monoclinic Li₆Hf₂S₇ (space group C2/c) by SevenNet-0 (machine-learned potential) -> lowest optical phonon frequency at Γ (imaginary shown as negative) 47.18 cm^-1
Pt7Ge2Si2 (space group P3m1) by SevenNet-l3i5 (machine-learned potential) -> lowest optical phonon frequency at Γ (imaginary shown as negative) -48.65 cm^-1
rhombohedral ZnSiN₂ (space group R3m), -2.25% strain along [112̄0], no Poisson relaxation by DFT (PBEsol) -> lowest optical phonon frequency at Γ (imaginary shown as negative) 157.4 cm^-1
tetragonal Pt₆BiSb (space group I4mm) by PET-OMAD-S (machine-learned potential) -> lowest optical phonon frequency at Γ (imaginary shown as negative) 44.19 cm^-1
MoS₂, two-dimensional structure, isotropic in-plane strain of -1.6% by DFT (PBEsol) -> lowest optical phonon frequency at Γ (imaginary shown as negative) 288.8 cm^-1
monoclinic LiAsF₄ (space group C2/m) by PBE+D3(BJ) -> lowest optical phonon frequency at Γ (imaginary shown as negative) -238.7 cm^-1, orientationally averaged electronic relative permittivity ε_r,∞ 2.742, directionally averaged long-wavelength refractive index 1.656
hexagonal ZrN (space group P6₃/mmc), +1% strain along [0001], no Poisson relaxation by r2SCAN meta-GGA -> lowest optical phonon frequency at Γ (imaginary shown as negative) 169.6 cm^-1
HfSi5C6 (space group P3m1) by PET-OMat-S (machine-learned potential) -> lowest optical phonon frequency at Γ (imaginary shown as negative) 18.20 cm^-1
normal spinel NiAl₂O₄ by DFT (PBEsol) -> lowest optical phonon frequency at Γ (imaginary shown as negative) 175.1 cm^-1
cubic NiSi₂ (space group Fm3̄m), uniaxial [001] strain of -3% by DFT (PBEsol) -> lowest optical phonon frequency at Γ (imaginary shown as negative) 308.1 cm^-1
B2 RuAl (space group Pm-3m), +2.4% uniaxial strain along [110] by BLYP -> lowest optical phonon frequency at Γ (imaginary shown as negative) 246.6 cm^-1
Al2AsSb (space group R3m), +6.75% shear strain between [1-100] and [0001] by PET-OMAD-S (machine-learned potential) -> lowest optical phonon frequency at Γ (imaginary shown as negative) 54.64 cm^-1
tetragonal La₂NiAlO₆ (space group P4/mmm) by CHGNet 0.3.0 (machine-learned potential) -> lowest optical phonon frequency at Γ (imaginary shown as negative) 51.11 cm^-1
trigonal In₃GaN₃As (space group P3m1), (112̄0) biaxial strain, ε_∥ = +2%, ε_⊥ = 0 by GFN1-xTB (tight binding) -> lowest optical phonon frequency at Γ (imaginary shown as negative) 28.45 cm^-1
tetragonal Ba₂SrHf₃O₉ (space group P4mm), in the Ba₂SrTi₃O₉ lattice by SevenNet-0 (machine-learned potential) -> lowest optical phonon frequency at Γ (imaginary shown as negative) 70.69 cm^-1
hcp Sn by MACE-MPA-0 (machine-learned potential) -> lowest optical phonon frequency at Γ (imaginary shown as negative) 19.19 cm^-1